Simulation summary

Crystal & Symmetry & Case & expt. & Method & Remark & Result \\
\hline
HfTiGe & P31m, no. 157 & neutral Ge vacancy (V$_\text{Ge}$) (next to 6 Hf and 3 Ti), 27-atom cell & - & DFT (PBEsol) & - & DOS near E$_{F}$ (about ±0.4 eV) 0.743 states/eV per atom \\
A15 Nb$_{3}$Pt & - & substitutional Ca impurity at the Nb site (Ca$_\text{Nb}$), 1 in 24 & - & DFT (r2SCAN) & - & lattice parameter a 5.190 Å; average nearest-neighbor distance at the 14-coordinate dopant site 3.062 Å; change in cell volume per atom 1.110 % \\
CsNa2H2F & Immm & neutral Na vacancy, 30-atom cell & - & WC & doubtful: the moment doesn't fit the electron count, so bands are partly filled on this k-mesh & theoretical largest energy gap near the Fermi level 2.642 eV; theoretical highest occupied to lowest unoccupied eigenvalue gap 0.000 eV \\
ZrW$_{2}$O$_{8}$ & Pmn2$_{1}$, no. 31 & substitutional Cl impurity at the O site (Cl$_\text{O}$) (site 4 of 6), 1 in 32 & undoped ZrW2O8 (P213): band gap = 4.0 eV (powder) & DFT (r2SCAN) & - & theoretical largest energy gap near the Fermi level 2.983 eV; theoretical highest occupied to lowest unoccupied eigenvalue gap 0.503 eV \\
SrZnSi & P-6m2, no. 187 & - & - & optPBE-vdW & - & DOS near E$_{F}$ (about ±0.4 eV) 0.360 states/eV per atom \\
TaMoS3Te & P2/m & - & - & HISS & - & DOS near E$_{F}$ (about ±0.4 eV) 0.321 states/eV per atom \\
Zr$_{2}$N$_{2}$Te & P-3m1, no. 164 & - & - & DFT (PBEsol) & - & DOS near E$_{F}$ (about ±0.4 eV) 0.134 states/eV per atom \\
Ba$_{4}$In$_{2}$O & P2$_{1}$/m, no. 11 & - & - & DFT (r2SCAN) & - & lattice parameter a 8.506 Å; unit cell dimension b 7.552 Å; unit-cell edge length c 9.175 Å \\
RuRh4 & R-3m & - & - & r2SCAN+SOC & - & V/N 13.7 A^3/atom \\
tavorite-type LiNiSO$_{4}$F & - & - & - & DFT (PBEsol) & - & largest on-site spin moment 1.611 Bohr magnetons \\
MnAl & P4/mmm, no. 123 & substitutional Pt impurity at the Al site (Pt$_\text{Al}$), 1 in 16 & - & hybrid DFT (HSE06) & - & DOS near E$_{F}$ (about ±0.4 eV) 0.398 states/eV per atom; spin polarisation near the Fermi level -35.76 %; total magnetization of the cell 54.66 Bohr magnetons; largest on-site spin moment 3.692 Bohr magnetons \\
YRu$_{2}$Ga$_{2}$B & P4/mmm, no. 123 & substitutional Pt impurity at the Ru site (Pt$_\text{Ru}$), 1 in 8 & - & DFT (LDA) & - & DOS near E$_{F}$ (about ±0.4 eV) 0.376 states/eV per atom \\